Simulation summary

r²SCAN+rVV10//rev-vdW-DF2 predicts that *SiF2I2 → *SiFI2 + *F on t-MoSi2(112) (tetragonal phase, Si-terminated) (remark: not checked against measurements) has a ΔE_rxn (species adsorbed separately) of -1.43 eV.
optB88-vdW//r²SCAN+rVV10 predicts that the reaction O-H* + MoCl5 → O-MoCl4* + HCl at a full inhibitor layer of hexanethiol (bound by HexSH + OH* → C6H13S* + H2O; 4.5 per nm²) on non-crystalline Al2O3 with 7.2 surface OH groups per square nanometer (1.11 nm² periodic slab model) (remark: not checked against measurements; one patch of a glass that a learned potential made; the slab has a lower form) has a ΔE_rxn (separated reactants → separated products) of 0.34 eV.
RPBE//rev-vdW-DF2 predicts that the reaction Al(Me-amd)I* → Al(Me-amd)* + I* on Al-terminated θ-CuAl2(001) (Me-amd: N,N'-dimethylacetamidinate) (remark: this method puts whole depositions too far uphill) has a ΔE_rxn (species adsorbed separately) of 0.49 eV.
rev-vdW-DF2//r²SCAN+rVV10 predicts that the reaction Sn (second layer) + Si (top layer) → Sn (top layer) + Si (second layer) (direct exchange between the top two layers; the two bonded atoms swap places directly, with no adatom or vacancy to help) on clean Si(001)-2×1, strained by +1.5% in its plane (2.44 nm² cell) (remark: not checked against measurements; a bare dimer is flat rather than buckled in some state; on this stretched face a flat dimer may be lower) has a reaction energy, E(products) − E(reactants) of -0.42 eV and a best-site reaction energy to the product, among the sites sampled of -0.69 eV.
optB88-vdW//rev-vdW-DF2 gives splitting of cyclo[CH(SiI2)CHCHCHCH]* into cyclopentadienyl* and SiI2* on CsCl-type RuSi(110) with mixed Ru/Si termination (remark: not checked against measurements) a ΔE_rxn (species adsorbed separately) of 0.51 eV.
RPBE//rev-vdW-DF2 predicts that the reaction H2O* → OH* + H* on Si-terminated CoSi2(111) (remark: not checked against measurements) has a ΔE_rxn (species adsorbed separately) of -0.63 eV.
rev-vdW-DF2 gives SiH4* → SiH3* + H* on Co-precovered Co/Si-terminated CoSi(100) (20.5 Co/nm²) (periodic surface cell of 1.17 square nanometres) (remark: not checked against measurements; it may split as it lands; an adsorbed state may be short-lived) a ΔE_rxn (species adsorbed separately) of -1.06 eV.
RPBE//rev-vdW-DF2 predicts that the decomposition of surface-bound CHNH to surface-bound CH and NH on aluminum-terminated Al3Ta(110) (remark: not checked against measurements) has a ΔE_rxn (species adsorbed separately) of -0.56 eV.
rev-vdW-DF2//r²SCAN+rVV10 gives the reaction [C5H15N2Si]* + Ru(tmm)(CO)3 → [C5H15N2Si]Ru(tmm)(CO)2* + CO (Ru(tmm)(CO)3 = tricarbonyl(trimethylenemethane)ruthenium) at a full inhibitor layer of tris(dimethylamino)(methyl)silane (bound by SiMe(NMe2)3 + H* → SiC5H15N2* + C2H7N; 1.4 per nm²) on non-crystalline SiO2 with 4.1 surface OH groups per square nanometer (1.45 nm² periodic slab model) (remark: not checked against measurements; one patch of a glass that a learned potential made; the slab has a lower form) an energy of the adsorbed products relative to the separated reactants of 0.70 eV and a ΔE_rxn (separated reactants → separated products) of 0.91 eV.
RPBE//rev-vdW-DF2 gives the reaction Ru(tmm)(CO)3* + O* → Ru(CH2C(CH)CH2)(CO)3* + OH* on Ru(10-11) (tmm: trimethylenemethane) (remark: this method puts whole depositions too far uphill) a ΔE_rxn (species adsorbed separately) of -0.08 eV.
rev-vdW-DF2//r²SCAN+rVV10 predicts that the reaction C3H9Si* + H2 → C3H10Si + H* at a full inhibitor layer of chlorotrimethylsilane (bound by SiMe3Cl → SiC3H9* + Cl*; 2.0 per nm²) on clean molybdenum (110) surface (1.54 nm² periodic slab model) (remark: r2SCAN+rVV10 missed its lab check on layers' densities and losses) has a ΔE_rxn (separated reactants → separated products) of 0.42 eV.
r²SCAN+rVV10//rev-vdW-DF2 gives the reaction HI* → H* + I* on Al/Ni-terminated NiAl(110) (remark: not checked against measurements) a ΔE_rxn (species adsorbed separately) of -1.88 eV.
r²SCAN+rVV10//rev-vdW-DF2 gives HN(CH3)2* → N(CH3)2* + H* on Hf/N-terminated HfN(100) (remark: not checked against measurements; the program warned about an electronic state) a ΔE_rxn (species adsorbed separately) of -0.72 eV.
rev-vdW-DF2 gives CHNH2(a) → CNH2(a) + H(a) on the Si-terminated (10-12) face of NbSi2 (remark: not checked against measurements; the surface itself rearranges) a ΔE_rxn (species adsorbed separately) of -0.06 eV.
HSE06-D3(BJ)//r²SCAN+rVV10 predicts that the reaction Ru(tmm)(CO)3 → Ru(tmm)(CO)2* + CO (Ru(tmm)(CO)3 = tricarbonyl(trimethylenemethane)ruthenium) on a-Si3N4 slab terminated by NH2 (4.3 nm⁻²) and NH (4.3 nm⁻²) (1.16 nm² periodic slab model) (remark: not checked against measurements; its edge-sharing tetrahedra may be unusually reactive; one patch of a glass that a learned potential made; the slab has a lower form) has an energy of the adsorbed products relative to the separated reactants of -0.06 eV, a ΔE_rxn (separated reactants → separated products) of 0.17 eV and an energy of desorption of the volatile product of 0.23 eV.
r²SCAN+rVV10//rev-vdW-DF2 gives the reaction Ti(N(CH3)2)2* + H* → Ti(N(CH3)2)* + HN(CH3)2* on Al-terminated Al3Ti(110) (remark: this method puts whole depositions too far uphill; may include the slab's own magnetism; the program warned about an electronic state) a ΔE_rxn (species adsorbed separately) of 0.69 eV.
rev-vdW-DF2 gives the reaction CH3CH(CH3)NC(CH3)(O)NCH(CH3)CH3* + O* → CH3CH(CH3)NC(CH3)(O)NC(CH3)CH3* + OH* on the Co(0001) surface (remark: not checked against measurements) a ΔE_rxn (species adsorbed separately) of 0.05 eV.
optB88-vdW//rev-vdW-DF2 gives CH3C(CH2)CH3* → CH3C(CH2)CH2* + H* on Al/Rh-terminated RhAl(110) (remark: not checked against measurements) a ΔE_rxn (species adsorbed separately) of -0.03 eV.
RPBE//r²SCAN+rVV10 gives the reaction H* + H* → H2(g) (recombinative desorption) at the two atoms of one dimer (Si-H and Si-H) on hydrogen-passivated silicon (001) 2×1 surface with one buried Ga atom just under the reaction site (2.36 nm² simulation cell) (remark: not checked against measurements) an overall reaction energy, products separated of 1.27 eV, a ΔEr to the adsorbed product state, prior to desorption of 1.30 eV and an energy required to desorb the gaseous product of -0.02 eV.
RPBE//rev-vdW-DF2 predicts that Ir(111): cyclo[CH2CH2CH2CH2CH2CH2CHCH]* → cyclo[CH2CH2CH2CHCH2CH2CHCH]* + H* (remark: not checked against measurements) has a ΔE_rxn (species adsorbed separately) of 0.80 eV.
r²SCAN+rVV10//rev-vdW-DF2 predicts that the decomposition CH3F* → CH3* + F* over Si-terminated IrSi(011), indexed with b < a < c (remark: not checked against measurements) has a ΔE_rxn (species adsorbed separately) of -2.93 eV.
rev-vdW-DF2 gives the reaction Ni(Cp)* + O* → Ni(cyclo[CCHCHCHCH])* + OH* on Ni(111) (remark: this method puts whole depositions too far uphill) a ΔE_rxn (species adsorbed separately) of 0.24 eV.
rev-vdW-DF2//r²SCAN+rVV10 gives the etch step *Re + *Cl → ReCl(g) (the Re is an adatom, and takes Cl from the terrace) on Re(0001) with 1.0 Cl per nm² on its terrace (1.05 nm² cell) (remark: not checked against measurements) a reaction energy with the products still adsorbed of -0.24 eV.
r²SCAN+rVV10 gives the reaction Si-F + HF → Si-F + HF of one molecule with one Si-F bond in FSG (SiOF) with 7 at.% F (modeled as Si36F8O68) (at one 1.58 Å bond picked for a low transition state, with the attacked Si bonded to F at 1.58, O at 1.60, O at 1.61 and O at 1.61 Å, and the leaving F to Si at 1.58 Å, the 2nd of 2 such) (remark: this method missed its lab check on reaction energies; the glass is a bond-switching model; an exchange, so it measures only a rearrangement of the glass) an energy of reaction (referenced to the free gas and pristine glass, with the byproduct desorbed to the gas phase, negative when favorable) of 0.00 eV.
optB88-vdW//rev-vdW-DF2 predicts that the H-transfer step from adsorbed CHC to the W(110) surface, CHC* → C2* + H* (remark: not checked against measurements) has a ΔE_rxn (species adsorbed separately) of -0.13 eV.
r²SCAN+rVV10//rev-vdW-DF2 predicts that the reaction SiH3CH3* → CH3* + SiH3* on Si-terminated PtSi(011) (axes b < a < c) (remark: not checked against measurements) has a ΔE_rxn (species adsorbed separately) of -1.71 eV.
RPBE//rev-vdW-DF2 gives the reaction NH* + O* → OH* + N* on N-terminated ε-TaN(10-11) (remark: not checked against measurements) a ΔE_rxn (species adsorbed separately) of 1.06 eV.
HSE06-D3(BJ)//r²SCAN+rVV10 with a ωB97M-V cluster correction predicts that the etch step (*Si)2(*SiF)Si• + SF6(g) → (*Si)2(*SiF)SiF + SF5(g) (the dangling bond taking F from SF6) on Si(100)-(2×1), with one F on each dimer atom (1.18 nm² cell) (remark: not checked against measurements; its electronic state is in doubt) has a reaction energy to the adsorbed products, referenced to the separated reactants, excluding desorption of -1.52 eV and an E_des(product) of 0.24 eV.
r²SCAN+rVV10 predicts that the reaction Al-O + H2O → Al-OH + H-O of one molecule with one Al-O bond in Zr2Al2O7 in the amorphous state (for cleavage of an individual 1.81 Å Al–O bond chosen for a low-lying transition state, target Al bearing 5 O, departing O shared by 1 Al and 2 Zr at 101° and 125° to that bond) (remark: this method missed its lab check on reaction energies; a learned potential made the glass; other bonds change too; the search is unsure in glasses with a metal; the attacked bond doesn't fully break) has an E(product) − E(empty glass) − E(free molecule) of -0.19 eV.
HSE06-D3(BJ)//r²SCAN+rVV10 gives the etch step (*Si)2(*SiF)GeF + H(g) → (*Si)2GeHF + *SiF• (H• breaking the Ge-Si dimer bond, from the Ge side) on Si0.5Ge0.5(100) 2×1 with a single F bonded to each dimer atom (bonded neighbors of one Ge in the initial state: F (1.74 Å), Si (2.40 Å), Si (2.41 Å), Si (2.46 Å), lateral cell area 1.22 nm²) (remark: not checked against measurements; one random arrangement of the alloy) an energy change from the separated reactants to the product of -1.33 eV.
r²SCAN+rVV10 gives the reaction C4H9S* + H2 → BuSH + H* at a full inhibitor layer of butanethiol (bound by BuSH + OH* → C4H9S* + H2O; 3.0 per nm²) on hydroxylated monoclinic ZrO2(-111), with 4.5 bridging OH per nm² (1.33 nm² cell) (remark: this method missed its lab check on layers' densities and losses; the reference surface relaxed to a lower form; the surface rearranged as it relaxed) an energy of the adsorbed products relative to the separated reactants of 0.74 eV, a ΔE_rxn (separated reactants → separated products) of 1.93 eV and an energy of desorption of the volatile product of 1.19 eV.
optB88-vdW//rev-vdW-DF2 predicts that the PH(a) → H(a) + P(a) dissociation step on the Rh(111) facet (remark: not checked against measurements) has a ΔE_rxn (species adsorbed separately) of -0.56 eV.